DFT results

With PBEsol ΔSCF on r²SCAN+rVV10 geometries, we obtain for a Cl atom (bonded to Al, and to 2 Mo of the surface) of intact adsorbed AlCl3 on adsorbate-free Mo (110) facet (surface coverage 0.89 nm⁻²) (remark: not checked against measurements; at best metastable, as a reacted form is lower) a chemical shift of the chlorine 2p3/2 binding energy relative to chlorine bonded to aluminum in AlCl3 vapour, corrected by adding the work function of the adsorbate-free surface of -2.35 eV.